| Formula | Symmetry | System | Method | Result |
|---|---|---|---|---|
| GeHfO4 | #187 | - | HSE06@PBE | computed minimum direct energy gap 6.168 eV |
| Ag2NiF5 | #15 | - | PBE+U | unit-cell edge length a 11.30 Å; lattice parameter b 5.475 Å; c-axis lattice parameter 7.529 Å; cell angle beta (conventional cell) 109.5 ° |
| Janus SnSSe | #156 | +0.75% (0001) biaxial strain | PBE+D3(BJ) | V/N 24.2 A^3/atom |
| Fe3Mn | #123 | - | DFT (LDA) | magnetic moment 1.74 μ_B/atom |
| Sn2Mo2SSe7 | #156 | +1.6% (11-20) biaxial strain | rev-vdW-DF2 | unit-cell edge length a 3.507 Å; c-axis lattice parameter 26.42 Å; mass density 6.053 g cm⁻³; average nearest-neighbor distance ⟨dNN⟩ 2.642 Å; minimum distance from Mo to its nearest neighbors 2.478 Å; largest Mo–ligand distance in the first coordination shell 2.609 Å |
| VNiSi | #216 | - | DFT-r2SCAN | density of electronic states g(E) within roughly 0.2 eV on either side of the Fermi level 1.121 states/eV per atom; mean Fermi velocity ⟨vF⟩ 1.487 10⁵ m/s; spin polarisation in the vicinity of the Fermi level 96.94 %; largest on-site spin moment 0.981 μ_B |
| BaAl2TiO6 | #155 | - | rigid-ion Morse (force field) | V/N 11.2 A^3/atom |
| HfPd2 | I4/mmm | +0.8% biaxial strain in the (001) plane | DFT-PBE | V/N 17.3 A^3/atom |